Calculated properties

RPBE//r2SCAN+rVV10 run on (110)-oriented germanium in which every top surface atom carries one H atom, etch step (*Ge)(*GeH)2GeF + HF(g) → (*GeH)2GeF2 + *GeH (HF breaking the Ge-Ge back bond), 1.36 nm² supercell (remark: r2SCAN+rVV10 missed its lab check on barriers) finished: activation energy from the adsorbed state = 1.74 eV, transition state energy ETS referenced to the free reactants = 1.56 eV, reverse barrier = 1.41 eV
r2SCAN+rVV10 run on amorphous SiO2 with 4.1 OH per nm², reaction O-H* + O-Al(OiPr)2* → (O)2Al(OiPr)* + iPrOH (later ligand exchange; following O-H* + Al(OiPr)3 → O-Al(OiPr)2* + iPrOH; the grafted Al is bonded to one O and one OH of the surface), 1.45 nm² cell (remark: this method missed its lab check on barriers; one patch of a glass that a learned potential made) finished: activation energy = 0.08 eV, ΔE‡_rev (adsorbed products → TS) = 0.27 eV, overall barrier height including desorption, max(Ej − Ei) over all states i and later states j = 1.99 eV
r2SCAN+rVV10 run on amorphous Si3N4 with 4.3 NH2 and 4.3 NH per nm², etch step (*N)SiF3 + HF(g) + NH3(g) → *NH + NH3(g) + SiF4(g) (HF breaking the last Si-N back bond, with NH3 as the proton's relay; once the site has reacted with 2 HF), at the Si that starts bonded to F at 1.57, F at 1.58, F at 1.59 and N at 1.68 Å, whose 1.68 Å bond breaks, 1.16 nm² cell (remark: this method missed its lab check on barriers; a higher saddle may lie on the way; a lower path may exist; its edge-sharing tetrahedra may be unusually reactive; one patch of a glass that a learned potential made; one site of one small amorphous model; the reference surface relaxed to a lower form; the surface is metastable, as it has a lower form) finished: activation energy from the adsorbed state = 2.31 eV, transition state energy ETS referenced to the free reactants = 0.75 eV, ΔE‡_rev (adsorbed products → TS) = 2.88 eV
RPBE//r2SCAN+rVV10 run on (111)-oriented silicon in which every top surface atom carries one H atom, etch step (*Si)SiI3 + HF(g) → *SiH + SiI3F(g) (HF breaking the last Si-Si back bond), 1.15 nm² supercell (remark: r2SCAN+rVV10 missed its lab check on barriers; a lower path may exist) finished: activation energy from the adsorbed state = 1.95 eV, transition state energy ETS referenced to the free reactants = 1.90 eV, ΔE‡_rev (adsorbed products → TS) = 3.29 eV